{"compound": "gas-phase ligand exchange between Ti(CH3)Cl3 and BCl3 to form TiCl4 and BCl2CH3", "method": "transition-state theory with Eckart tunneling on ωB97M-V//ωB97X-D3(BJ)", "remark": "not checked against measurements", "base-10 logarithm of the high-pressure-limit probability of reaction per collision at 100 °C": -17.1, "base-10 logarithm of the high-pressure-limit probability of reaction per collision at 200 °C": -14.8, "base-10 logarithm of the high-pressure-limit probability of reaction per collision at 300 °C": -13.3, "base-10 logarithm of the high-pressure-limit probability of reaction per collision at 400 °C": -12.2}
{"compound": "amorphous Ga-Zn-O with Ga:Zn = 5:1", "system": "O atom (bonded to 3 Ga; 3.62 Å from the defect) at interstitial H (charge -1; as a hydroxyl; nearest metals Ga at 2.5 Å, Ga at 2.5 Å, Ga at 2.5 Å, Zn at 2.6 Å and Ga at 3.2 Å)", "method": "DFT-r2SCAN", "remark": "such values missed their lab check; a learned potential made the glass; metals trap two of the electrons", "NQCC C_Q for ¹⁷O [MHz]": 6.18, "quadrupolar asymmetry parameter η_Q": 0.20}
{"compound": "intermediate in the aqueous cleavage of the Si-O bond of Si(CH2CH2CF3)(OH)2-OSiH3 (a cluster model of a low-k film or a silane's monolayer) by OH⁻", "system": "3 further explicit waters, etchant at 1 mol/L, associative path; at this point: adduct", "method": "B3LYP-D4/C-PCM", "Si–O distance to the leaving group [Å]": 1.824}
{"compound": "amorphous indium gallium zinc oxide with an atomic ratio of In:Ga:Zn = 1:1:2", "system": "O atom (neighbours Ga at 1.93 Å (which has 4 O), Zn at 1.99 Å (3 O), Zn at 2.01 Å (4 O), Zn at 2.03 Å (4 O); 2.59 Å from the defect) at an O vacancy holding one H (charge -1; as H on metal; the missing O was bonded to 2 In and 2 Zn; nearest metals Zn at 1.9 Å, In at 2.1 Å, Zn at 2.7 Å, In at 3.0 Å and Ga at 3.2 Å)", "method": "r2SCAN ΔSCF", "remark": "not checked against measurements; a learned potential made the glass; metals trap two of the electrons, and in HSE06 such forms are almost never as stable as charge +1; without the cell's charged background, about 0.2 eV higher per unit of positive charge", "ΔBE(O 1s) relative to the O mean in the defect-free film [eV]": 0.91}
{"compound": "TiTaN2", "space_group": "No. 141", "system": "Ge diffusion by exchange with a vacancy, ordered-alloy cell, substitutional defect at N as a complex with a N monovacancy", "method": "PBEsol on r2SCAN geometries", "remark": "not checked against measurements", "binding energy of the solute–vacancy pair (positive values mean binding) [eV]": 0.72}
{"compound": "germanium", "space_group": "No. 227", "system": "ordered alloy formed by replacing 1 out of every 16 Ge atoms with As, neutral Ge15As supercell, space group F-43m, (111)[11-2] shear, all other stress components relaxed", "method": "DFT-PBEsol", "true shear stress at a shear strain of 21% [GPa]": 3.62, "true shear stress at a shear strain of 24.5% [GPa]": 3.88, "true shear stress at a shear strain of 28% [GPa]": 3.96, "true shear stress at a shear strain of 29.8% [GPa]": 3.86, "true shear stress at a shear strain of 31.5% [GPa]": 3.78}
{"compound": "amorphous Ga-Zn-O with Ga:Zn = 1:5", "system": "Zn atom (neighbours O at 1.96, 1.96, 2.00 and 2.17 Å; nearest metal Zn at 2.77 Å), quenched, defect-free, sample ID 7", "method": "LAK ΔSCF on r2SCAN geometries", "remark": "not checked against measurements; a learned potential made the glass", "ΔBE(Zn 2p) relative to the Zn mean in the defect-free film [eV]": 0.07}
{"compound": "rutile (titanium(IV) oxide)", "system": "V_{O}–Ga_{Ti} pair, charge +2, spin 1/2, about C1 symmetry, nucleus: O with 3 Ti at 1.90 to 2.01 Å, 2.77 Å from the atom with the most spin, mean of 2 alike", "method": "r2SCAN on HSE06 geometries", "quadrupolar coupling constant χ of oxygen-17 [MHz]": 1.46, "net unpaired spin inside the atomic Voronoi polyhedron [electrons]": 0.028}
{"compound": "gallium mononitride", "system": "P_{N}–Mg_{Ga} pair, charge-state-specific ground-state geometry", "method": "DFT-HSE06", "remark": "the pair may not be bound; not checked against measurements", "lowest of the three principal elastic dipole components, charge -1, Fermi level pinned to the VBM (positive = lattice dilation) [eV]": 19.9, "median eigenvalue of P_ij for q = -1 and E_F = E_v (positive = lattice expansion) [eV]": 21.2, "highest elastic dipole principal value for the defect with charge -1, Fermi level at the top of the valence band (expansion positive) [eV]": 21.2}
{"compound": "Zn/1T-PtS2 monolayer with one upper-face S monovacancy (one Zn atom, no substrate)", "method": "r2SCAN+rVV10", "remark": "this method missed its lab check", "adsorption energy at the most stable site, relative to the isolated atom (positive = bound) [eV]": 1.61, "relative energy of the permeation transition state (reference: isolated atom) [eV]": 0.27, "relative energy of the deepest site (zero: Zn atom in its bulk) [eV]": 0.07, "energy relative to bulk Zn at the transition state for passing through [eV]": 1.95}
{"compound": "COH* → OH* + C* on Al-terminated NiAl(100)", "method": "r2SCAN+rVV10//rev-vdW-DF2", "remark": "not checked against measurements", "reaction energy at infinite separation of the adsorbed species [eV]": -2.90}
{"compound": "hafnon (hafnium(IV) silicate)", "system": "V_{Si}–Ti_{Hf} pair, charge -3, spin 1/2, about Cs symmetry, nucleus: O with 2 Hf at 2.05 to 2.12 Å and 1 O at 2.21 Å, with the most spin", "method": "DFT-HSE06", "local p-channel spin population (PAW-sphere projection) [electrons]": 0.707}
{"compound": "amorphous indium gallium zinc oxide with an atomic ratio of In:Ga:Zn = 10:1:1", "system": "In atom (bonded to 5 O; 3.97 Å from the defect) at interstitial H (charge -1; as H on metal; nearest metals In at 1.9 Å, In at 2.2 Å, Ga at 2.9 Å, Zn at 2.9 Å and In at 3.1 Å)", "method": "DFT-r2SCAN", "remark": "such values missed their lab check, which had only other elements; a learned potential made the glass; usually not the lowest form at this charge", "¹¹⁵In C_Q [MHz]": -201, "quadrupolar asymmetry parameter η_Q": 0.45}
{"compound": "alpha-gallium sesquioxide", "system": "point defect Ar_{i}", "method": "DD-RSH-CAM", "remark": "the carriers may be the host's own; a lower state may be missing; a further charge may be stable; this method missed its lab check", "lowest stable charge state [e]": 0.00}
{"compound": "copper dialuminide", "space_group": "No. 140", "system": "random substitution of copper by rhenium, concentration 36% on the copper sublattice, 11.9 per 100 sites overall", "method": "DFT-PBEsol", "remark": "not fully relaxed", "DOS at E_F [states/(eV atom)]": 0.41}
{"compound": "P42/nmc-phase Hf0.5Zr0.5O2 whose cation sites are 6.25% Li and whose O sites are 4.69% vacant, the vacancies compensating the dopant", "system": "fully relaxed Hf15Zr15Li2O61 supercell, one special quasi-random structure", "method": "DFT-r2SCAN", "remark": "the same calculation in r2SCAN+rVV10 missed its lab check; the polar phase is strongly distorted; the tetragonal cell is distorted, and is tetragonal only on average; nearer to cubic than to tetragonal", "relative energy with respect to the ferroelectric Pca2_1 phase [meV per formula unit]": -28.1}
{"compound": "surface reaction HI* + O* → OH* + I* at the Si-terminated HfSi(210) facet (axis convention b < c < a)", "method": "r2SCAN+rVV10//rev-vdW-DF2", "remark": "not checked against measurements", "reaction energy at infinite separation of the adsorbed species [eV]": -0.61}
{"compound": "amorphous In-Ga oxide (In:Ga = 1:5)", "system": "Ga atom (bonded to 4 O; to 5 O without the defect; 2.28 Å from the defect) at interstitial H (charge +1; as a hydroxyl; nearest metals Ga at 2.3 Å, Ga at 2.6 Å, Ga at 2.8 Å, Ga at 2.8 Å and Ga at 2.8 Å)", "method": "DFT-r2SCAN", "remark": "not checked against measurements; a learned potential made the glass; without the cell's charged background, about 0.2 eV higher per unit of positive charge; with the core hole its sign may differ", "initial-state Ga 1s core-level shift (CLS) from the mean Ga binding energy in the defect-free film [eV]": 0.36, "defect-induced initial-state shift in the Ga 1s binding energy of the same atom [eV]": 0.28}
{"compound": "(101) face of alpha-cristobalite SiO2 carrying 4.9 hydroxyls per square nanometre as single silanols", "system": "surface O atom (bonded to Si, and to W of the adsorbate; 0.3 Å below the adsorbate-free surface's top heavy atom) beside the adsorbed product of the step O-WCl4* + H2S → O-WCl3(SH)* + HCl (earlier: WCl5 binds at O-H and loses Cl as HCl), at a coverage of 0.61/nm²", "method": "r2SCAN+rVV10", "remark": "the product may have lower forms", "bonded O–Si distance [Å]": 1.66, "O–W(ads) bond length [Å]": 1.81}
{"compound": "a layer of atomic F on the Mo/Si-terminated tetragonal MoSi2(110) surface", "system": "9.3 F atoms/nm²", "method": "rev-vdW-DF2", "remark": "this method missed its lab check on pure metals; metastable, as a structure with a displaced host atom lies lower", "average F adsorption energy referenced to gaseous HF less half a H2 molecule, negative if exothermic [eV]": -0.83}
{"compound": "interstitial Li in amorphous Ru37Ta37N26", "system": "largest-void insertion with ionic relaxation, mean of the per-site values", "method": "DFT-r2SCAN", "remark": "this method missed its lab check; a learned potential made the glass; single hops understate the barrier to diffusion", "migration barrier of the lowest-energy single hop, relative to its starting site [eV]": 0.91, "saddle-point energy of the lowest-barrier hop relative to bulk Li [eV]": 0.68}
{"compound": "NiSi2", "space_group": "Fm-3m", "system": "Mo migration by the vacancy mechanism, on Ni's site, paired with a vacancy of Ni", "method": "PBEsol on r2SCAN geometries", "remark": "not checked against measurements; an upper bound; activation energies built on it missed their lab check", "migration barrier in all three dimensions [eV]": 2.99, "peak energy of the highest impurity–vacancy exchange step, measured from the most strongly bound impurity–vacancy pair [eV]": 2.99}
{"compound": "amorphous HfO2 on an amorphous In3GaZn2O8 substrate", "system": "O atom (bonded to 3 Hf at 2.06 to 2.18 Å; 2.5 Å from the defect's centre; 0.8 Å into the amorphous HfO2 from the interface) at N on O's site with added H (charge 0; 0.9 Å into the amorphous In3GaZn2O8 from the interface) in a stack", "method": "PBEsol ΔSCF on HSE06 geometries", "remark": "atoms' shifts narrowly missed their lab check; one small model of the interface", "E_B − ⟨E_B⟩ for O 1s (average taken inside the amorphous HfO2 without the defect) [eV]": 0.06, "initial-state component of the O 1s binding-energy shift, referenced to the average peak position inside the pristine a-HfO2 [eV]": 0.15, "O 1s binding energy shift arising from final-state effects, relative to the average line inside the amorphous HfO2 in the absence of the defect [eV]": -0.09}
{"compound": "(001)-oriented polar orthorhombic Hf0.5Zr0.5O2 film (space group Pca2_1) between two short-circuited RuAl(110) electrodes", "system": "single-domain ordered-alloy film of 8 cation layers, abrupt interfaces, CsCl-type RuAl coherently strained to the film, cubic fluorite as the polarization reference", "method": "RPBE on r2SCAN+rVV10 geometries", "remark": "not checked against measurements", "normal component of the electric field within the film (negative if directed against the polarisation) [MV/cm]": 0.4}